DFT results

Task: estimate the PBEsol result for O substituting for N in a TiN(111)/monoclinic HfO₂(001)/TiN(111) stack (electrode site coordinated to 6 Ti, 3.5 Å in from interface 1, density per area 6.3×10¹³ cm⁻²) (remark: one site in one model; not checked against measurements).
Answer: formation energy at the Fermi energy of the electrode, using O₂ and N₂ molecules as chemical potential references -1.57 eV

Q: What does B2GP-PLYP-D3(BJ)//ωB97X-D3(BJ) give for the gas-phase dissociative ionization e⁻ + RuCl2Br → RuClBr⁺ + Cl + 2 e⁻ (remark: not checked against measurements)?
A: The thermochemical threshold Eth(0 K) is 11.95 eV.

Q: What does ωB97M-V//ωB97X-D3(BJ) give for the gas-phase dissociation Zn(nBu)⁻ → Zn + nBu⁻ (remark: not checked against measurements)?
A: The D(0 K) is 1.27 eV.

Task: estimate the PBE0-D3(BJ) on a saddle from the learned potential OrbMol-v2 result for the gas-phase oxidative addition IrCp(CO) + HI → IrHCpI(CO) (remark: not checked against measurements; DFT didn't confirm this saddle; strong spin-orbit coupling is left out).
Answer: transition-state electronic energy relative to the separated reactants (triplet path) -2.5 kJ/mol

Task: estimate the r²SCAN+rVV10 result for a Cl atom (bonded to Ga of the surface) of reacted BCl3 (split into BCl2 (on O and Zn) and Cl (on Ga)) on clean amorphous InGaZnO₄ (adsorbed at a surface density of 0.86 × 10¹⁴ per cm²) (remark: one small patch, and a learned potential made the glass; other products may be lower).
Answer: r(Cl_ads–Ga_surf) 2.13 Å and height relative to the topmost heavy atom of the surface before adsorption -0.1 Å

Q: What does rev-vdW-DF2 on r²SCAN+rVV10 geometries give for Na single atom on freestanding 1H-MoS₂ (monolayer) with a 21.8° tilt grain boundary of 5-7 dislocation cores and Mo-Mo bonds (remark: not checked against measurements)?
A: The through-sheet diffusion barrier from where the atom lands is 4.71 eV.

Q: What does RPBE//rev-vdW-DF2 give for the reaction SiCl2N(C(CH3)(NCH(CH3)2))(CH(CH3)2)* → SiClN(C(CH3)(NCH(CH3)2))(CH(CH3)2)* + Cl* on Co/Si-terminated CoSi(100)?
A: The activation barrier relative to the adsorbed reactant is 0.52 eV.

Task: estimate the r²SCAN result for Lu4Ni13C4 (space group Cmmm) (r2SCAN structure, axes c < a < b).
Answer: areal ballistic conductance for transport normal to the (111) plane 0.285 ×10¹⁵ S/m²

Task: estimate the r²SCAN result for F at the Ir(111)/TiN(001) coincidence interface (A = 1.02 nm² per solute, coincidence lattice of 16:11 surface meshes, azimuthal rotation 4.3°, TiN strained by 3.6% and 0.3%) (remark: this method missed its lab check; an idealized interface, with no sites tried inside the TiN).
Answer: Rice-Wang embrittlement energy per solute atom, signed negative for embrittlers and positive for cohesion enhancers, solute ending up on the Ir fracture surface -1.68 eV and change in work of separation per unit area (solute on the Ir fracture surface) -0.26 J/m2

Task: estimate the detailed balance with unit sticking on optB88-vdW//rev-vdW-DF2 result for Cl atom adsorbed on the Si-terminated NiSi₂(111) surface (remark: the same calculation in rev-vdW-DF2 missed its lab check on binding energies).
Answer: base-10 logarithm of the desorption rate constant in s⁻¹ at 200 °C -23.5, base-10 logarithm of the desorption rate constant in s⁻¹ at 300 °C -16.9 and base-10 logarithm of the desorption rate constant in s⁻¹ at 400 °C -12.4

Task: estimate the r²SCAN with spin–orbit coupling result for SrPdGa3 (space group Cmcm) (r2SCAN structure, axes c < a < b).
Answer: areal ballistic conductance for transport normal to the (001) plane 0.364 ×10¹⁵ S/m², areal ballistic conductance for transport normal to the (100) plane 0.354 ×10¹⁵ S/m², areal ballistic conductance for transport normal to the (010) plane 0.288 ×10¹⁵ S/m², areal ballistic conductance for transport normal to the (110) plane 0.347 ×10¹⁵ S/m², areal ballistic conductance for transport normal to the (101) plane 0.362 ×10¹⁵ S/m² and areal ballistic conductance for transport normal to the (011) plane 0.357 ×10¹⁵ S/m²

Q: What does LC-ωPBE-D3(BJ)/SMD//B3LYP-D4 give for the aqueous oxidation of the Si-B bond of Si(OH)3-BH3⁻ (a cluster model of boron-doped silicon) by H2O2 (one-step oxidation, [etchant] = 1 M, 3 extra explicit H2O) (remark: this method missed its lab check; B3LYP-D4 and ωB97M-V disagree, so the saddle may be misplaced)?
A: The largest free energy barrier at 25 °C measured from the reactants or any preceding minimum is 170.5 kJ/mol and the per-bond log10 TST rate (rate in s⁻¹) for 1 M etchant at T = 25 °C is -17.1.

Q: What does HSE06 give for a substitutional W impurity at the Ge site (W(Ge)) in GeSi₃ (space group No. 115) (chemically ordered alloy, elemental reservoirs (Δμi = 0 for all species)) (remark: a hybrid suits this metal reservoir poorly; not checked against measurements)?
A: The midgap formation energy is 3.73 eV, the thermodynamically stable charge state at EF = E_VBM + Eg/2 is 0.00 e, the defect formation energy at the valence band maximum (q = 0) is 3.73 eV and the defect formation energy at the valence band maximum (q = -1) is 4.64 eV.

Task: estimate the rev-vdW-DF2 result for CH2OH adsorbed on Cu(111) (remark: this method missed its lab check).
Answer: formation energy referenced to gas-phase CH₄, H₂O and H₂ 1.86 eV

Task: estimate the r²SCAN molecular dynamics result for the recoil ejection of GeH from the surface of hydrogen-terminated Si₀.₅Ge₀.₅ (100) in the 2×1 reconstruction with singly capped dimer atoms (kick along the outward normal to the group GeH as a whole, which has 2 Ge-Ge and 1 Ge-Si bonds to the surface and whose Ge lies 1.45 Å below the highest atom, 1.22 nm² cell at 0 K) (remark: not checked against measurements).
Answer: estimated outward translational kinetic energy of emitted GeH far from the surface, given a recoil of 8.735 eV 0.24 eV

Q: What does r²SCAN+rVV10 give for the reaction SiHCl* → Si* + HCl(g) (elimination from an adsorbed fragment; the group's Cl leaves with one of its own H atoms) bridging neighbouring atoms of two dimers in one row (Si and Si) on otherwise clean Si(001)-2×1 (2.36 nm² cell) (remark: the saddle covers only part of the step)?
A: The R(Cl-H) in the transition-state geometry, new bond is 2.79 Å, the transition-state interatomic distance of the Si–Cl bond broken in the reaction is 2.65 Å, the transition-state interatomic distance of the Si–H bond broken in the reaction is 1.49 Å and the lower bound on ν‡ (imaginary mode, absolute value) is 178 cm⁻¹.

Task: estimate the r²SCAN result for a B vacancy paired with interstitial H (V(B)–Hᵢ) in cubic boron arsenide (space group No. 216) (most stable geometry for each charge state) (remark: not checked against measurements).
Answer: relaxation volume ΔV_rel of the -1 charge state, Fermi energy at the valence band edge 1.2 Å^3, V_rel (q = -1, EF = CBM) 2.3 Å^3, (dE_f/dε_∥)_min over orientations, (001) biaxial strain, tension positive, q = -1, EF = E_VBM -46 meV/%, largest (most positive) strain derivative of the formation energy among defect orientations, (001) biaxial tension, charge state -1, Fermi level at the valence band maximum 45 meV/%, strain derivative of the defect formation energy for uniaxial stress along [110] (tensile strain positive), charge state -1, EF at the VBM, minimum over defect orientations -23 meV/% and max ∂E_form/∂ε for [110] uniaxial stress, tension positive, maximum taken over orientations, charge state q = -1, εF = VBM 46 meV/%

Q: What does r²SCAN give for the threading edge dislocation (TED) in InN (indium(III) nitride) (space group No. 186) (Burgers vector 1/3⟨11-20⟩, line along [0001], glide plane (1-100), core structure: 5/7 ring, dipole array with cores 19 Å apart) (remark: not checked against measurements; the cell has little or no gap, so it may not be converged)?
A: The minimum bond angle in the dislocation core is 77 ° and the upper limit of the bond-angle range at the core is 136 °.

Task: estimate the r²SCAN-D4//ωB97X-D3(BJ) result for gaseous AsH2(NH2) (name: aminoarsine) (remark: not checked against measurements).
Answer: ionisation energy (vertical) 9.68 eV and adiabatic IP 8.51 eV

Q: What does optB88-vdW//rev-vdW-DF2 give for the reaction Ti(CH3)Cl2* → TiCl2* + CH3* on Si-terminated C49-TiSi2(021) (axes a < c < b) (remark: this method puts whole depositions too far uphill; the surface itself rearranges)?
A: The ΔE_rxn (species adsorbed separately) is -0.63 eV.

Task: estimate the rev-vdW-DF2 result for atomic H adsorbed on Al-terminated RuAl(100) precovered with 7.4 Al per nm² (1.07 nm² cell) (remark: this method missed its lab check on clean surfaces).
Answer: E_form (ref. H₂(g)) 0.01 eV and shift in adsorption energy vs. the clean surface (positive if weaker) 0.20 eV

Q: What does r²SCAN give for Al at the coincidence-type interphase boundary between (111)-oriented Cu and (0001)-oriented, Ta-terminated trigonal Ta₂N (solute occupying an Cu site 3.2 Å from the interface plane, one per 0.72 nm², surface cells matched 13:9, rotated by 13.9°, Ta₂N strained -1.2% and -1.2%) (remark: not checked against measurements; an idealized interface, with no sites tried inside the Ta2N)?
A: The E_seg vs. substitutional solute in bulk Cu (E_seg < 0: segregation favored) is 0.02 eV.

Task: estimate the TASK on r²SCAN geometries result for ZnO (P63mc) with Zr on 2.08% of the Zn sites (8.8×10²⁰ cm⁻³) (periodic array of neutral dopants, at the undoped r2SCAN lattice, no spin-orbit coupling) (remark: not checked against measurements).
Answer: calculated bandgap of the undoped material 2.066 eV

Task: estimate the B2GP-PLYP-D3(BJ)//ωB97X-D3(BJ) result for the gas-phase dissociative ionization e⁻ + InMe3(py) → InMe2(py)⁺ + CH3 + 2 e⁻ (py: pyridine) (remark: not checked against measurements).
Answer: thermochemical threshold Eth(0 K) 7.43 eV

Q: What does r²SCAN+rVV10 give for wurtzite GaN co-doped with Mg (12.5% of cation sites) and Ti (12.5% of cation sites) (no applied stress, one SQS realization with cell contents Ga₃₆Mg₆Ti₆N₄₈) (remark: not checked against measurements)?
A: The basal-plane static dielectric constant at fixed strain is 10.52 and the static relative permittivity εr along c at constant strain is 12.26.

Task: estimate the HSE06 result for self-trapped holes (a peroxide at charge +2) in amorphous In-Zn oxide (In:Zn = 1:3) (on atoms within a few Å of an O site at the top of the valence band, originally bonded to Zn at 1.93 Å, Zn at 2.03 Å, In at 2.09 Å, Fermi level at the conduction band minimum, against the perfect film) (remark: a learned potential made the glass; not checked against measurements, and a related check on crystals missed; one site in one model).
Answer: formation energy at charge +2 1.59 eV

Task: estimate the RPBE-D3//r²SCAN+rVV10 result for GaMe3 adsorbed on α-cristobalite SiO2(101) with 2.4 OSiMe3 and 2.4 OH per nm² (molecularly adsorbed at 0.61 per nm²) (remark: not checked against measurements; distant slab atoms move, so it may depend on the cell's size; one of several forms of this termination).
Answer: E_ads (negative for stable adsorption) -0.39 eV

Task: estimate the transition-state theory with Eckart tunneling on ωB97M-V//ωB97X-D3(BJ) result for the gas-phase protolysis Ir(MeCp)(chd) + N2H4 → Ir(NH2NH)(chd) + MeCpH (MeCpH: 1-methylcyclopentadiene, chd: 1,3-cyclohexadiene) (remark: this method missed its lab check on rates).
Answer: log₁₀ of the second-order rate constant (cm³ molecule⁻¹ s⁻¹) in the infinite-pressure limit at 100 °C -37.5, log₁₀ of the second-order rate constant (cm³ molecule⁻¹ s⁻¹) in the infinite-pressure limit at 200 °C -32.8, log₁₀ of the second-order rate constant (cm³ molecule⁻¹ s⁻¹) in the infinite-pressure limit at 300 °C -29.7 and log₁₀ of the second-order rate constant (cm³ molecule⁻¹ s⁻¹) in the infinite-pressure limit at 400 °C -27.5

Task: estimate the transition-state theory on r²SCAN+rVV10 result for one Ar atom in phosphorus-doped oxide (PSG) with 1 P per 8 Si (Si₃₂P₄O₇₄ cell) (at the bottleneck of one simulation cell, within a ring of 7 Si, 2 P and 9 O, centered 1.83 Å from the nearest atom of the unperturbed glass, shortest contact Ar···O 2.58 Å) (remark: not checked against measurements; the glass is a bond-switching model; uncertain by an order of magnitude or more; a real film may be far more permeable).
Answer: decadic logarithm of the gas permeability coefficient in mol·m⁻¹·s⁻¹·Pa⁻¹ for that cell at infinite dilution and 25 °C -36.8, decadic logarithm of the gas permeability coefficient in mol·m⁻¹·s⁻¹·Pa⁻¹ for that cell at infinite dilution and 200 °C -28.5, decadic logarithm of the gas permeability coefficient in mol·m⁻¹·s⁻¹·Pa⁻¹ for that cell at infinite dilution and 400 °C -24.2 and decadic logarithm of the gas permeability coefficient in mol·m⁻¹·s⁻¹·Pa⁻¹ for that cell at infinite dilution and 900 °C -19.8

Q: What does r²SCAN+rVV10 give for a 180° ferroelectric domain wall lying in the (11-20) plane of wurtzite Ga₀.₉₃₃Sc₀.₀₆₇N ({11-20} inversion domain boundary, 240 sites, one random draw of the alloy disorder) (remark: not checked against measurements)?
A: The domain-wall energy is 362 mJ/m² and the mean ΔEDW,mig (flat wall, single step) is 299 mJ/m².

Task: estimate the HSE06//r²SCAN+rVV10 result for HF/a-HfO₂ (coverage 2.5 nm⁻², clean starting surface) (1.20 nm^2 surface supercell) (remark: a rebuilt layer, which a real surface needn't reach; one patch of a glass that a learned potential made).
Answer: shift of the vacuum level from the unmodified surface, relative to the potential deep in the slab -0.69 eV

Q: What does HSE06-D3(BJ)//r²SCAN+rVV10 give for the reaction AcOH → OAc* + H* (by O-H scission; AcOH = acetic acid) on amorphous WO3 with 4.1 OH per nm² (a model of tungsten's native oxide) (1.46 nm² cell) (remark: r2SCAN+rVV10 missed its lab check on barriers; a higher saddle may lie on the way; an unconfirmed saddle; one patch of a glass that a learned potential made)?
A: The energy barrier with respect to the adsorbed state is 0.79 eV and the transition-state level, with the zero of energy at the separated reactants is -0.19 eV.